Relaxed structures from a DFT study of amorphous Ir54Ta36N10; melt-quenched

They can include metastable forms, forms that only their symmetry keeps from distorting, and reference structures, such as a clean host or a free molecule. Many lattices were held, and may come from another functional. Learned potentials proposed many of the starting structures, and made any amorphous part.

A cell of the glass (76 Ir, 14 N and 50 Ta atoms), relaxed in PBEsol with its volume free:
140
Lattice="12.85 0 0 0 12.85 0 0 0 12.85" pbc="T T T"
N 8.196 1.819 0.171
Ir 2.481 10.547 0.164
Ta 8.654 3.926 0.285
Ta 0.872 8.22 0.273
Ir 0.064 4.265 0.391
Ir 11.15 2.269 0.566
N 9.795 8.116 0.611
Ir 5.518 4.003 0.664
Ir 4.653 12.169 0.727
Ir 1.948 1.824 0.918
Ir 7.176 10.76 0.95
Ta 8.955 0.165 1.251
Ta 4.62 9.641 1.306
Ir 0.181 10.528 1.311
Ta 4.694 6.36 1.363
Ir 6.706 8.161 1.497
Ir 9.018 6.444 1.6
Ir 12.731 0.366 1.902
Ta 2.322 4.247 1.891
Ta 4.313 1.924 2.043
Ir 7.006 2.239 1.983
N 0.181 7.313 2.052
Ir 10.693 11.278 2.066
Ir 10.974 4.675 2.208
Ta 2.328 12.334 2.199
Ir 2.266 7.076 2.264
Ta 9.101 9.048 2.312
Ir 0.218 2.896 2.621
Ta 6.258 12.567 2.611
Ir 9.867 2.324 2.698
Ir 2.233 9.65 2.851
Ir 8.434 4.445 3.072
N 3.759 3.532 3.22
Ta 0.127 5.708 3.339
Ta 12.275 8.745 3.289
Ir 4.542 8.081 3.396
Ta 5.75 4.316 3.501
Ir 4.454 10.866 3.553
Ir 8.456 11.188 3.566
Ir 6.998 6.735 3.727
Ir 0.164 11.322 3.734
Ir 8.264 0.87 3.947
N 10.317 8.538 3.851
Ta 11.095 0.368 3.951
Ir 3.428 5.445 4.03
Ta 9.968 6.493 4.203
Ta 6.651 9.399 4.176
Ir 4.078 0.526 4.401
N 7.384 3.685 4.614
Ir 1.104 0.764 4.729
Ir 11.454 3.144 4.652
N 12.032 6.979 4.73
Ta 3.025 2.807 4.967
Ta 6.24 1.949 5.09
Ir 2.725 7.68 5.111
Ta 2.449 11.355 5.112
Ir 6.314 11.938 5.138
Ir 0.913 9.27 5.33
Ta 9.457 9.652 5.356
Ta 9.103 2.918 5.481
Ta 5.169 6.956 5.808
N 10.991 12.312 5.835
Ir 12.388 5.32 5.928
Ir 4.584 9.624 5.935
Ta 7.426 5.221 5.969
Ir 0.711 3.013 6.118
Ir 7.901 7.922 6.121
Ta 8.985 12.563 6.079
Ir 4.81 4.331 6.256
Ta 2.085 5.494 6.336
Ir 9.711 5.749 6.646
N 11.088 9.617 6.553
Ta 12.511 11.069 6.64
Ta 11.731 1.174 6.706
Ta 12.024 7.769 6.775
Ir 4.538 1.711 7.083
Ta 2.005 0.745 7.204
N 8.913 10.871 7.189
Ir 4.45 12.006 7.155
Ir 10.96 3.597 7.318
Ta 6.883 10.364 7.272
Ir 6.836 0.398 7.404
Ir 6.924 2.999 7.493
Ir 2.298 10.595 7.538
Ta 2.739 8.158 7.742
N 0.148 12.816 7.687
Ir 9.194 1.581 7.801
Ir 2.743 3.422 7.822
Ir 5.825 8.096 8.056
Ir 0.677 6.4 8.343
Ta 10.015 9.532 8.293
Ir 6.44 5.434 8.414
Ir 3.856 5.882 8.355
Ta 8.479 7.155 8.623
N 10.647 7.643 8.61
Ta 0.3 3.762 8.727
Ir 0.374 9.713 8.964
Ta 8.882 3.98 9.106
Ir 10.902 5.702 9.112
Ta 8.646 12.019 9.174
Ir 11.303 1.972 9.327
Ta 4.918 3.426 9.277
Ta 5.168 0.427 9.375
Ir 5.006 10.558 9.373
Ir 2.827 12.315 9.435
Ta 12.813 12.447 9.663
Ir 7.389 1.615 9.794
Ir 7.545 9.682 9.807
Ir 2.135 1.954 9.961
Ir 4.191 7.931 10.011
Ir 2.519 4.653 10.162
Ir 10.875 10.68 10.238
Ta 11.943 7.917 10.279
Ir 6.649 7.144 10.476
Ir 1.691 7.398 10.47
Ta 2.677 9.926 10.482
N 11.508 0.768 10.872
Ir 0.077 5.335 10.868
Ir 6.799 4.099 10.998
Ir 8.977 5.886 11.06
Ir 10.646 3.858 11.213
Ta 9.462 1.432 11.409
Ta 6.402 11.699 11.45
Ta 0.162 2.259 11.493
Ir 0.303 10.461 11.495
Ir 3.998 0.795 11.626
Ir 4.666 5.722 11.596
Ir 5.711 9.279 11.814
Ir 8.99 11.444 11.812
Ir 1.537 12.776 11.801
Ta 3.461 3.278 12.111
Ta 8.216 8.381 12.148
Ta 6.317 1.823 12.177
N 11.924 7.84 12.293
Ir 3.434 7.979 12.513
Ir 2.172 5.692 12.573
Ta 11.608 12.544 12.553
Ir 7.006 6.039 12.789
Ta 10.976 6.127 12.756
Ta 10.95 9.617 12.809

A cell of the glass (76 Ir, 14 N and 50 Ta atoms), relaxed in PBEsol with its volume free:
140
Lattice="12.8392 0 0 0 12.8392 0 0 0 12.8392" pbc="T T T"
Ir 6.51 1.022 0.073
Ir 9.323 10.682 0.053
Ta 11.732 6.571 0.22
Ta 12.11 10.087 0.181
Ta 2.919 7.655 0.529
N 8.513 4.756 0.659
Ta 4.534 12.27 0.677
N 6.502 11.87 0.753
Ir 4.789 3.317 0.966
Ta 7.008 9.885 1.118
Ir 9.009 8.045 1.246
Ta 7.702 2.993 1.32
Ir 3.065 1.375 1.533
Ir 3.684 10.077 1.521
Ta 7.08 6.07 1.566
Ir 5.33 8.004 1.587
Ir 10.727 12.55 1.595
Ir 0.252 1.492 1.741
Ta 8.074 12.645 1.845
Ir 1.047 6.329 1.948
Ir 1.103 9.144 1.925
Ta 1.693 3.738 1.951
N 11.877 10.905 2.025
Ir 1.707 11.952 2.044
Ir 11.999 4.044 2.068
Ir 9.795 5.693 2.127
Ir 10.274 2.11 2.183
Ir 3.951 5.574 2.181
Ir 11.665 7.856 2.332
Ta 10.059 10.086 2.496
Ta 5.426 1.558 2.767
Ir 6.06 4.219 3.188
Ir 3.257 8.04 3.246
Ir 4.013 12.172 3.382
Ir 8.063 1.955 3.601
Ir 7.223 7.906 3.562
Ir 3.582 3.393 3.704
Ir 7.968 10.503 3.821
Ta 12.544 11.653 3.792
Ta 2.084 1.169 3.905
Ta 11.795 5.824 4.011
Ir 9.771 7.69 3.997
Ta 5.321 9.795 3.962
Ta 2.291 10.274 4.091
Ir 6.597 12.576 4.072
Ta 12.082 1.94 4.213
Ir 10.074 3.731 4.245
Ir 0.718 7.879 4.227
Ta 8.008 5.399 4.323
Ta 9.812 12.821 4.279
Ta 2.261 5.762 4.373
Ta 5.196 6.656 4.479
N 0.41 0.405 4.956
Ir 1.029 3.618 4.989
Ir 10.492 10.275 5.146
Ir 5.914 2.294 5.23
N 2.868 1.042 5.818
N 3.523 6.435 5.758
Ta 8.381 8.861 5.947
Ir 0.327 9.971 5.87
Ta 4.741 0.187 5.97
Ir 6.045 4.7 6.007
Ir 9.819 5.779 6.01
Ir 7.883 0.752 6.066
Ir 10.347 1.639 6.204
Ta 3.393 2.935 6.196
Ta 11.354 7.976 6.205
Ir 0.393 5.997 6.284
Ta 2.632 8.206 6.278
Ir 5.608 8.712 6.306
Ir 3.839 10.561 6.289
Ir 6.73 11.121 6.33
Ta 1.699 12.328 6.364
Ir 8.463 3.49 6.481
Ir 11.793 12.238 6.536
Ta 11.584 4.008 6.596
Ir 12.804 1.824 7.103
N 9.514 7.461 7.054
Ta 9.251 11.738 7.168
Ta 7.581 6.302 7.428
Ir 4.737 6.549 7.394
Ir 1.515 4.057 7.628
N 7.175 8.335 7.573
Ir 5.034 1.788 7.98
Ir 0.522 7.99 7.985
Ta 11.882 10.214 8.223
Ir 1.715 10.407 8.206
Ir 3.759 12.213 8.416
Ta 7.968 1.576 8.467
Ir 6.659 3.826 8.523
Ir 3.997 4.235 8.617
N 11.397 4.344 8.57
Ir 8.319 9.803 8.553
Ir 0.899 0.043 8.743
Ir 4.027 9.275 8.678
Ta 6.084 11.284 8.745
N 9.306 0.057 8.847
Ta 9.401 4.287 8.83
Ir 10.421 8.014 8.769
Ta 2.649 6.445 8.884
Ta 2.675 1.883 9.046
Ta 11.22 0.255 9.344
Ta 12.602 5.852 9.253
Ta 6.26 8.295 9.416
N 6.821 0.192 9.469
Ta 12.516 2.888 9.575
Ir 5.673 5.795 9.919
Ir 8.263 6.486 9.879
Ir 1.836 4.217 10.244
Ir 10.183 10.383 10.245
Ir 9.851 2.404 10.377
Ta 1.904 8.955 10.461
Ir 0.1 10.967 10.478
Ta 5.182 0.621 10.583
Ir 12.266 8.137 10.553
Ta 8.427 12.404 10.677
Ta 2.504 12.243 10.803
N 3.334 1.548 10.984
Ir 7.293 2.54 11.018
Ir 10.535 5.744 10.963
Ir 4.05 7.479 10.969
Ta 4.641 3.447 11.107
Ir 7.258 10.087 11.13
Ir 1.443 6.571 11.382
Ta 9.436 8.235 11.521
N 4.389 11.822 11.529
Ta 7.541 4.878 11.644
Ta 4.705 9.79 11.749
Ir 11.027 12.284 11.787
Ir 11.932 1.841 11.893
Ta 1.785 2.213 12.149
Ir 6.844 7.631 12.147
Ir 0.034 4.389 12.162
N 11.384 8.382 12.309
Ir 1.885 10.325 12.518
Ir 5.155 5.662 12.555
Ir 0.631 12.682 12.585
Ir 9.207 1.284 12.702
Ir 2.724 4.72 12.682
Ta 10.326 3.829 12.806

A cell of the glass (76 Ir, 14 N and 50 Ta atoms), relaxed in PBEsol with its volume free:
140
Lattice="12.8242 0 0 0 12.8242 0 0 0 12.8242" pbc="T T T"
Ta 10.815 11.006 0.26
Ta 5.633 3.383 0.505
Ir 9.5 2.776 0.743
Ta 10.964 5.295 0.718
Ir 8.756 6.831 0.654
Ir 1.859 2.699 0.777
Ta 4.04 10.793 0.815
Ta 3.818 7.674 0.937
Ir 3.552 5.02 1.089
N 5.337 9.211 1.159
Ir 12.041 2.437 1.304
Ir 12.719 12.786 1.278
Ir 6.142 5.856 1.431
Ir 6.623 1.016 1.502
N 12.794 5.687 1.522
Ta 6.876 10.787 1.476
Ir 1.94 9.418 1.665
Ta 3.908 1.138 1.779
Ir 10.597 8.526 1.774
Ta 9.618 0.465 1.972
Ta 0.095 7.559 2.209
Ta 8.336 4.552 2.274
N 10.683 11.593 2.309
Ir 8.026 8.487 2.573
Ta 12.49 10.514 2.644
Ir 2.231 11.939 2.705
Ta 0.688 4.377 2.847
N 10.389 4.917 2.775
Ir 5.868 3.322 3.005
Ir 5.486 8.008 2.968
Ir 5.05 11.993 2.962
Ir 3.068 3.263 3.09
Ta 0.919 1.425 3.162
Ir 2.702 7.314 3.275
Ta 10.765 3.005 3.388
Ta 9.375 10.447 3.37
Ir 7.625 12.372 3.449
Ir 8.24 2.205 3.492
Ta 10.101 6.709 3.633
Ta 4.715 5.619 3.77
Ir 11.71 12.805 3.835
Ir 7.368 6.306 3.922
Ta 3.758 9.831 3.862
Ir 1.247 9.336 4.34
Ir 6.502 10.081 4.312
N 12.72 3.026 4.375
Ir 3.202 0.947 4.532
Ir 11.254 8.927 4.45
Ir 5.935 1.226 4.601
Ir 0.148 6.722 4.596
Ir 2.349 5.223 4.827
Ir 9.457 0.494 5.13
Ta 1.069 11.812 5.244
Ta 7.116 3.901 5.286
Ir 4.401 3.379 5.362
Ta 8.205 8.389 5.409
Ta 1.734 2.841 5.534
Ir 4.719 8.009 5.558
Ir 4.582 11.812 5.579
Ir 9.622 3.197 5.741
Ta 11.89 4.689 5.659
Ta 11.802 1.548 5.946
Ir 9.512 5.92 6.035
Ta 10.698 11.051 6.006
Ta 7.328 11.867 6.091
Ir 2.163 7.394 6.204
Ir 6.667 6.215 6.373
Ir 2.971 9.912 6.498
N 12.644 11.036 6.637
Ta 0.128 9.021 6.745
Ir 7.623 1.593 6.813
N 0.015 3.192 6.93
Ta 4.133 5.616 6.881
Ir 10.376 8.486 6.912
Ta 5.024 1.248 6.959
Ir 2.482 0.054 7.191
Ir 1.334 4.995 7.27
Ta 6.252 8.792 7.562
Ir 5.979 3.738 7.664
Ir 9.488 12.635 7.691
Ir 3.299 3.065 7.837
Ir 11.785 6.453 7.828
Ir 8.498 10.149 7.78
N 6.504 10.875 7.809
Ir 12.432 12.67 7.824
Ir 8.425 7.284 8.101
Ir 9.85 2.291 8.211
Ta 8.25 4.719 8.2
Ir 3.901 7.9 8.186
Ta 1.071 1.992 8.301
Ta 4.386 11.273 8.288
Ta 11.914 4.015 8.609
Ir 10.947 10.491 8.585
Ta 1.419 7.117 8.713
N 0.706 9.026 8.72
N 5.297 0.248 8.756
N 9.999 4.26 9.025
Ir 6.095 6.536 9.008
Ta 7.14 12.323 9.166
Ir 7.428 2.252 9.35
Ir 2.435 9.845 9.355
Ir 3.958 5.043 9.474
Ir 10.318 8.088 9.621
Ta 3.876 1.335 9.717
Ta 1.468 12.148 9.683
Ir 11.777 1.605 9.909
Ir 1.281 4.651 9.976
Ir 7.582 8.714 10.181
Ir 9.361 0.566 10.26
Ta 4.875 9.007 10.405
Ta 12.568 9.405 10.456
Ta 9.26 10.691 10.516
Ir 8.141 6.286 10.722
Ta 12.015 6.275 10.668
Ir 11.784 11.872 10.66
Ir 1.583 1.794 10.837
Ir 5.441 2.98 10.757
Ta 9.626 3.344 10.784
Ir 3.847 11.55 10.919
Ta 2.766 6.823 11.202
Ta 5.616 5.661 11.398
N 10.999 4.716 11.533
Ir 6.54 10.809 11.451
Ta 3.086 3.748 11.644
Ta 12.494 3.315 11.746
N 4.764 7.495 11.793
Ir 7.648 1.965 11.893
Ir 2.645 9.391 11.91
Ta 5.717 0.315 12.091
Ir 10.793 7.896 12.138
Ir 10.873 0.828 12.383
Ir 0.636 7.912 12.42
Ir 7.811 4.503 12.541
Ta 1.88 0.12 12.612
Ir 8.45 12.372 12.597
Ir 1.116 5.321 12.682
Ta 6.545 8.099 12.747
Ir 0.49 10.665 12.69
Ir 8.69 9.519 12.806
N 3.864 12.715 12.82
